Calculated properties

transition-state theory on r2SCAN+rVV10 run on amorphous HfO2 film surface with an areal OH density of 6.7/nm², reaction O-H* + SiMe3Cl → O-SiMe3* + HCl (SiMe3Cl = chlorotrimethylsilane), 1.19 nm² periodic slab, gas held at 10 Pa (remark: this method missed its lab check on sticking probabilities; a lower path may exist; one patch of a glass that a learned potential made; the adsorbed product is no minimum) finished: log10 of the net rate per site in s⁻¹ at 150 °C, ignoring competing reactions = -1.9, log10 of the net rate per site in s⁻¹ at 250 °C, ignoring competing reactions = -1.6, log10 of the net rate per site in s⁻¹ at 350 °C, ignoring competing reactions = -1.3, log10 of the net rate per site in s⁻¹ at 450 °C, ignoring competing reactions = -1.1
transition-state theory on optB88-vdW//r2SCAN+rVV10 run on methylated a-SiO2 representing SiOCH, with surface densities of 2.8 nm⁻² for Si-CH3 and 1.4 nm⁻² for OH, reaction C-H* + RuO4 → C-(RuO4·H)* at a full inhibitor layer of butyltrihydroxysilane (bound by Si(nBu)(OH)3 → SiC4H11O3* + H*; 2.8 per nm²), 1.45 nm² periodic slab, gas held at 10 Pa (remark: not checked against measurements; an unconfirmed saddle; one patch of a glass that a learned potential made; the slab may have a lower form; with estimated vibrations) finished: log10 of the net rate per site in s⁻¹ at 150 °C, ignoring competing reactions = -11.1, log10 of the net rate per site in s⁻¹ at 250 °C, ignoring competing reactions = -9.0, log10 of the net rate per site in s⁻¹ at 350 °C, ignoring competing reactions = -8.0
transition-state theory on rev-vdW-DF2//r2SCAN+rVV10 run on clean Mo(110), reaction PhCOOH → C7H5O2* + H* (by C-H scission; PhCOOH = benzoic acid), 1.12 nm² periodic slab, gas held at 10 Pa (remark: this method missed its lab check on sticking probabilities; assumes that the H is carried off; with estimated vibrations) finished: log10 of the net rate per site in s⁻¹ at 150 °C, ignoring competing reactions = 3.2, log10 of the net rate per site in s⁻¹ at 250 °C, ignoring competing reactions = 4.2, log10 of the net rate per site in s⁻¹ at 350 °C, ignoring competing reactions = 4.3, log10 of the net rate per site in s⁻¹ at 450 °C, ignoring competing reactions = 4.2
transition-state theory on optB88-vdW//r2SCAN+rVV10 run on clean Cu(111), reaction C5HF6O2* + H2O → Hhfac + OH* at a full inhibitor layer of hexafluoroacetylacetone (enol) (bound by Hhfac → C5HO2F6* + ½ H2; 2.7 per nm²), 1.48 nm² periodic slab, gas held at 10 Pa (remark: r2SCAN+rVV10 missed its lab check on layers' densities and losses; includes a rearrangement of the surface) finished: log10 of the net rate per site in s⁻¹ at 150 °C, ignoring competing reactions = -6.9, log10 of the net rate per site in s⁻¹ at 250 °C, ignoring competing reactions = -5.6, log10 of the net rate per site in s⁻¹ at 350 °C, ignoring competing reactions = -4.7, log10 of the net rate per site in s⁻¹ at 450 °C, ignoring competing reactions = -4.1
transition-state theory on r2SCAN+rVV10 run on pristine NiSi(010) in the Pnma setting, where b is the smallest lattice parameter, reaction [C6H5N]H* + HfCl4 → [C6H5N]HfCl3* + HCl at a full inhibitor layer of aniline (bound by aniline → C6H6N* + H*; 2.7 per nm²), 1.13 nm² periodic slab, gas held at 10 Pa (remark: not checked against measurements; from a constrained structure, not a true saddle; other bonds change too; the slab has a lower form; with estimated vibrations) finished: log10 of the net rate per site in s⁻¹ at 150 °C, ignoring competing reactions = -12.5, log10 of the net rate per site in s⁻¹ at 250 °C, ignoring competing reactions = -10.0, log10 of the net rate per site in s⁻¹ at 350 °C, ignoring competing reactions = -8.6
transition-state theory on optB88-vdW//r2SCAN+rVV10 run on amorphous Al2O3 with 7.2 OH per nm², reaction [C6H6N]* + AlMe2(OiPr) → Me* + [C6H6N]AlMe(OiPr) (AlMe2(OiPr) = isopropoxodimethylaluminium) at a full inhibitor layer of aniline (bound by aniline + OH* → C6H6N* + H2O; 4.5 per nm²), 1.11 nm² cell, gas at 10 Pa (remark: not checked against measurements; a higher saddle may lie on the way; an unconfirmed saddle; one patch of a glass that a learned potential made; the slab has a lower form; with estimated vibrations) finished: log10 of the net rate per site in s⁻¹ at 150 °C, ignoring competing reactions = -33.1, log10 of the net rate per site in s⁻¹ at 250 °C, ignoring competing reactions = -27.7, log10 of the net rate per site in s⁻¹ at 350 °C, ignoring competing reactions = -24.1
transition-state theory on HSE06-D3(BJ)//r2SCAN+rVV10 run on a-Si3N4 with 4.3 NH2/nm² and 4.3 NH/nm², reaction N-H* + Ru(tmm)(CO)3 → N-Ru(CO)3(tmm·H)* (Ru(tmm)(CO)3 = tricarbonyl(trimethylenemethane)ruthenium) at a full inhibitor layer of benzoic acid (bound by PhCOOH + NH2* → C7H5O2* + NH3; 4.3 per nm²), less one molecule per cell,, 1.16 nm² periodic slab, gas held at 10 Pa (remark: not checked against measurements; from a constrained structure, not a true saddle; its edge-sharing tetrahedra may be unusually reactive; one patch of a glass that a learned potential made; the product can fall back, so it assumes a further step that takes 1 s; the slab has a lower form; the true top may be higher; with estimated vibrations) finished: log10 of the net rate per site in s⁻¹ at 150 °C, ignoring competing reactions = -36.6, log10 of the net rate per site in s⁻¹ at 250 °C, ignoring competing reactions = -32.2, log10 of the net rate per site in s⁻¹ at 350 °C, ignoring competing reactions = -29.2
transition-state theory on optB88-vdW//r2SCAN+rVV10 run on Si(100)-(2×1) with two H per dimer, one on each dimer atom, reaction Si-H* + HfCpCl3 → Si-HfCl3* + CpH (HfCpCl3 = trichloro(cyclopentadienyl)hafnium), 1.18 nm² periodic slab, gas held at 10 Pa (remark: r2SCAN+rVV10 missed its lab check on sticking probabilities; the saddle may be that of another motion; with estimated vibrations) finished: log10 of the net rate per site in s⁻¹ at 150 °C, ignoring competing reactions = -18.6, log10 of the net rate per site in s⁻¹ at 250 °C, ignoring competing reactions = -15.4, log10 of the net rate per site in s⁻¹ at 350 °C, ignoring competing reactions = -13.2, log10 of the net rate per site in s⁻¹ at 450 °C, ignoring competing reactions = -11.6
transition-state theory on optB88-vdW//r2SCAN+rVV10 run on a-MoO3 with 4.1 OH/nm² (Mo native oxide model), reaction O-H* + HfI4 → O-HfI3* + HI, 1.46 nm² periodic slab, gas held at 10 Pa (remark: r2SCAN+rVV10 missed its lab check on sticking probabilities; a structure isn't fully relaxed; includes a rearrangement of the surface; one patch of a glass that a learned potential made) finished: log10 of the net rate per site in s⁻¹ at 150 °C, ignoring competing reactions = 4.0, log10 of the net rate per site in s⁻¹ at 250 °C, ignoring competing reactions = 3.9, log10 of the net rate per site in s⁻¹ at 350 °C, ignoring competing reactions = 3.9, log10 of the net rate per site in s⁻¹ at 450 °C, ignoring competing reactions = 3.9
transition-state theory on HSE06-D3(BJ)//r2SCAN+rVV10 run on amorphous TiO2 film surface with an areal OH density of 4.1/nm², reaction O-H* + MoCl5 → O-MoCl4* + HCl at a full inhibitor layer of acetic acid (bound by AcOH + OH* → C2H3O2* + H2O; 4.1 per nm²), less one molecule per cell,, 1.46 nm² periodic slab, gas held at 10 Pa (remark: not checked against measurements; from a constrained structure, not a true saddle; one patch of a glass that a learned potential made; with estimated vibrations) finished: log10 of the net rate per site in s⁻¹ at 250 °C, ignoring competing reactions = 4.1, log10 of the net rate per site in s⁻¹ at 400 °C, ignoring competing reactions = 4.1, log10 of the net rate per site in s⁻¹ at 550 °C, ignoring competing reactions = 4.0
transition-state theory on rev-vdW-DF2//r2SCAN+rVV10 run on wurtzite CoO(0001) with 5.7 bridging OH per nm² (a model of native cobalt oxide), reaction O-H* + Hf(NMe2)4 → O-Hf(NMe2)3* + HNMe2 (Hf(NMe2)4 = tetrakis(dimethylamido)hafnium) at a full inhibitor layer of acetic acid (bound by AcOH + OH* → C2H3O2* + H2O; 5.7 per nm²), less one molecule per cell,, 1.40 nm² periodic slab, gas held at 10 Pa (remark: not checked against measurements; this method nearly closes the oxide's gap; with estimated vibrations) finished: log10 of the net rate per site in s⁻¹ at 150 °C, ignoring competing reactions = -16.3, log10 of the net rate per site in s⁻¹ at 250 °C, ignoring competing reactions = -14.6, log10 of the net rate per site in s⁻¹ at 350 °C, ignoring competing reactions = -13.4
transition-state theory on rev-vdW-DF2//r2SCAN+rVV10 run on amorphous WO3 with 4.1 OH/nm² (model of the native oxide on W), reaction O-H* + Ru(dmbd)(CO)3 → O-Ru(CO)3(dmbd·H)* (Ru(dmbd)(CO)3 = tricarbonyl(2,3-dimethylbutadiene)ruthenium), 1.46 nm² periodic slab, gas held at 10 Pa (remark: this method missed its lab check on sticking probabilities; a lower path may exist; one patch of a glass that a learned potential made; the product can fall back, so it assumes a further step that takes 1 s) finished: log10 of the net rate per site in s⁻¹ at 150 °C, ignoring competing reactions = -8.3, log10 of the net rate per site in s⁻¹ at 250 °C, ignoring competing reactions = -9.6, log10 of the net rate per site in s⁻¹ at 350 °C, ignoring competing reactions = -10.5, log10 of the net rate per site in s⁻¹ at 450 °C, ignoring competing reactions = -11.1
transition-state theory on r2SCAN+rVV10 run on hydroxylated m-ZrO2(-111), bridging OH coverage 4.5 nm⁻², reaction O-H* + Zr(NMe2)4 → O-Zr(NMe2)3* + HNMe2 (Zr(NMe2)4 = tetrakis(dimethylamido)zirconium) at a full inhibitor layer of bis(dimethylamino)dimethylsilane (bound by SiMe2(NMe2)2 + H* → SiC4H12N* + C2H7N; 2.3 per nm²), less one molecule per cell,, 1.33 nm² periodic slab, gas held at 10 Pa (remark: not checked against measurements; with estimated vibrations) finished: log10 of the net rate per site in s⁻¹ at 150 °C, ignoring competing reactions = 4.2, log10 of the net rate per site in s⁻¹ at 250 °C, ignoring competing reactions = 4.1, log10 of the net rate per site in s⁻¹ at 350 °C, ignoring competing reactions = 4.0
transition-state theory on rev-vdW-DF2//r2SCAN+rVV10 run on clean Ru(0001), reaction Ru(EtCp)2 → C14H17Ru* + H* (by C-H scission; Ru(EtCp)2 = bis(ethylcyclopentadienyl)ruthenium) at a full inhibitor layer of butanoic acid (bound by nPrCOOH → C4H7O2* + ½ H2; 6.3 per nm²), less one molecule per cell,, 1.57 nm² periodic slab, gas held at 10 Pa (remark: not checked against measurements; an unconfirmed saddle; assumes that the H is carried off; the inhibitors move aside, over an unknown barrier; with estimated vibrations) finished: log10 of the net rate per site in s⁻¹ at 150 °C, ignoring competing reactions = -22.7, log10 of the net rate per site in s⁻¹ at 250 °C, ignoring competing reactions = -18.7, log10 of the net rate per site in s⁻¹ at 350 °C, ignoring competing reactions = -15.9
transition-state theory on optB88-vdW//r2SCAN+rVV10 run on clean W(110), reaction MoOF4 → MoOF3* + F* at a full inhibitor layer of acetylacetone (enol) (bound by Hacac → C5H7O2* + ½ H2; 2.7 per nm²), 1.48 nm² periodic slab, gas held at 10 Pa (remark: not checked against measurements; other bonds change too; the adsorbed precursor is ionized, so this holds only at about one per cell; the product can fall back, so it assumes a further step that takes 1 s; with estimated vibrations) finished: log10 of the net rate per site in s⁻¹ at 250 °C, ignoring competing reactions = 2.8, log10 of the net rate per site in s⁻¹ at 400 °C, ignoring competing reactions = -0.9, log10 of the net rate per site in s⁻¹ at 550 °C, ignoring competing reactions = -3.2
transition-state theory on rev-vdW-DF2//r2SCAN+rVV10 run on TiN(111), with a full layer of O in the places of the next N, and H on one O in three, reaction OH* + BuSH → SBu* + H2O (BuSH = butanethiol), 0.93 nm² cell, gas at 10 Pa (remark: this method missed its lab check on sticking probabilities) finished: log10 of the net rate per site in s⁻¹ at 150 °C, ignoring competing reactions = -28.0, log10 of the net rate per site in s⁻¹ at 250 °C, ignoring competing reactions = -22.9, log10 of the net rate per site in s⁻¹ at 350 °C, ignoring competing reactions = -19.4, log10 of the net rate per site in s⁻¹ at 450 °C, ignoring competing reactions = -16.9
transition-state theory on rev-vdW-DF2//r2SCAN+rVV10 run on clean C54-TiSi2(001), reaction Si-[C3H9Si]* + Hf(NMe2)4 → Si-Hf(NMe2)3* + [C3H9Si]NMe2* (Hf(NMe2)4 = tetrakis(dimethylamido)hafnium) at a full inhibitor layer of (dimethylamino)trimethylsilane (bound by SiMe3(NMe2) → SiC3H9* + C2H6N*; 1.3 per nm²), 1.57 nm² periodic slab, gas held at 10 Pa (remark: not checked against measurements; other bonds change too; the slab has a lower form; with estimated vibrations) finished: log10 of the net rate per site in s⁻¹ at 150 °C, ignoring competing reactions = -24.6, log10 of the net rate per site in s⁻¹ at 250 °C, ignoring competing reactions = -21.3, log10 of the net rate per site in s⁻¹ at 350 °C, ignoring competing reactions = -19.0
transition-state theory on optB88-vdW//r2SCAN+rVV10 run on amorphous Ta2O5 with 4.7 OH per nm², reaction C2H3O2* + H2 → AcOH + H* at a full inhibitor layer of acetic acid (bound by AcOH + OH* → C2H3O2* + H2O; 3.9 per nm²), 1.27 nm² cell, gas at 10 Pa (remark: r2SCAN+rVV10 missed its lab check on layers' densities and losses; one patch of a glass that a learned potential made; the loss may only thin the layer; the reference surface relaxed to a lower form; the slab has a lower form) finished: log10 of the net rate per site in s⁻¹ at 150 °C, ignoring competing reactions = -17.2, log10 of the net rate per site in s⁻¹ at 250 °C, ignoring competing reactions = -12.6, log10 of the net rate per site in s⁻¹ at 350 °C, ignoring competing reactions = -9.4, log10 of the net rate per site in s⁻¹ at 450 °C, ignoring competing reactions = -7.2